MACE-MPA-0 (machine-learned potential) predicts that RuNbN (space group P3m1) (remark: doubtful: it relaxed to a cell whose proportions differ from the given one's by over 8%) has an E$_{f}$ of -0.21 eV/atom.
PET-MAD-S 1.6 (machine-learned potential) predicts that WTiSiGe (space group #25) has an E$_{f}$ of -0.16 eV/atom.
PBEsol predicts that ordered In$_{0.5}$Ga$_{0.5}$N (space group #156) has an E$_{f}$ of -0.25 eV/atom.
PBEsol predicts that Ge$_{2}$V$_{2}$Te$_{5}$ (space group #164) (ordered, space group P-3m1, 43% unlike pairs) (remark: doubtful: it includes the strain energy of another functional's geometry) has an E$_{f}$ of -0.08 eV/atom.
PBEsol gives Pb$_{2}$Zn$_{3}$S$_{4}$Se (space group #160) an E$_{f}$ of -0.54 eV/atom.
PBEsol predicts that ZrTiO4 (space group P21) (remark: doubtful: it includes the strain energy of another functional's geometry) has an E$_{f}$ of -3.29 eV/atom. As measured, ZrTiO4 (Pbcn) has a formation enthalpy of -2024.1 kJ/mol (298 K).
PBEsol gives ScTaP$_{2}$ (space group #156) an E$_{f}$ of -1.14 eV/atom.
r²SCAN predicts that Sc$_{2}$S$_{2}$Se (space group #119) (remark: doubtful: it includes the strain energy of another functional's geometry) has an E$_{f}$ of -1.87 eV/atom.
MACE-MPA-0 (machine-learned potential) gives SrPbTi$_{2}$O$_{6}$ (space group #44) an E$_{f}$ of -2.88 eV/atom.
SevenNet-0 (machine-learned potential) predicts that InGaAlP3 (space group Cm) has an E$_{f}$ of -0.43 eV/atom.
LDA predicts that ZrCrN$_{2}$ (space group #123) has an E$_{f}$ of -1.30 eV/atom.
PBE gives MgMnB (space group #180) an E$_{f}$ of -0.02 eV/atom.
SevenNet-0 (machine-learned potential) predicts that rock-salt ZnO (space group #225) has an E$_{f}$ of -1.34 eV/atom. Experiment gives ZnO (wurtzite, P63mc) a formation enthalpy of -83.2 kcal/mol, or -1.8 eV/atom.
SevenNet-l3i5+D3(BJ) (machine-learned potential) gives ordered Ge$_{2.5}$Sn$_{0.5}$N$_{4}$ (space group #82) an E$_{f}$ of -0.08 eV/atom.
PBE gives In$_{3}$As$_{2}$Sb (space group #156) an E$_{f}$ of -0.18 eV/atom.
PBE+D3(BJ) gives Ge5S7Se3 (space group P3m1) an E$_{f}$ of -0.29 eV/atom.
r²SCAN predicts that CuSn$_{3}$ (space group #12) (remark: doubtful: it includes the strain energy of another functional's geometry) has an E$_{f}$ of 0.22 eV/atom.
MACE-MPA-0 (machine-learned potential) gives ordered InTe$_{0.5}$S$_{0.5}$ (space group #69) an E$_{f}$ of -0.36 eV/atom.
PBE predicts that Fe$_{3}$Co$_{2}$ (space group #123) has an E$_{f}$ of -0.06 eV/atom.
PET-OMat-S (machine-learned potential) predicts that Pb$_{2}$SnS$_{3}$ (space group #164) has an E$_{f}$ of -0.51 eV/atom.
MACE-MPA-0+D3(BJ) (machine-learned potential) predicts that ordered Cd$_{0.8}$Hg$_{0.2}$Se (space group #186) has an E$_{f}$ of -0.50 eV/atom.
PBE predicts that Ti$_{3}$Nb$_{3}$Al$_{2}$C$_{4}$ (space group #156) (remark: doubtful: it includes the strain energy of another functional's geometry) has an E$_{f}$ of -0.73 eV/atom.
rev-vdW-DF2 predicts that ordered In$_{0.5}$Ga$_{0.5}$S (space group #140) (initialized in the I4/mcm phase) has an E$_{f}$ of -0.64 eV/atom.
LDA predicts that Ta$_{2}$V$_{2}$GeSi$_{7}$ (space group #44) (remark: doubtful: it includes the strain energy of another functional's geometry) has an E$_{f}$ of -0.42 eV/atom.
PBE gives Ca$_{2}$Ni$_{4}$Ag$_{3}$ (space group #63) an E$_{f}$ of -0.01 eV/atom.
PBE+D4 gives 15R-SiC (space group R3m) an E$_{f}$ of -0.33 eV/atom. When it is measured, the formation enthalpy is -65.6 kJ/mol, or -0.34 eV/atom (15R, 298 K).
PBE+U predicts that BaNiAl$_{4}$O$_{8}$ (space group #44) has an E$_{f}$ of -3.01 eV/atom.
MACE-MPA-0 (machine-learned potential) gives MgCdZnS3 (space group P3m1) an E$_{f}$ of -0.79 eV/atom.
PBE predicts that Nb3V2N5 (space group Amm2) (remark: doubtful: it includes the strain energy of another functional's geometry) has an E$_{f}$ of -1.30 eV/atom.
MACE-MPA-0 (machine-learned potential) predicts that FeBi (space group #63) (remark: not the ground state; doubtful: it relaxed to a cell whose proportions differ from the given one's by over 8%) has an E$_{f}$ of 0.31 eV/atom.
PBE gives YAgSb2 (space group P4/nmm) an E$_{f}$ of -0.62 eV/atom.
PBE+U gives Ag3Cr2NiO6 (space group C2/m) an E$_{f}$ of -1.41 eV/atom.